vdW-DF-C09 run on In8P3Sb5 (#8), Cm order with 42% unlike pairs (remark: doubtful: it includes the strain energy of another functional's geometry) finished: energy difference ΔE with respect to the Cm arrangement having 54% dissimilar-atom pairs = 4.359 meV atom⁻¹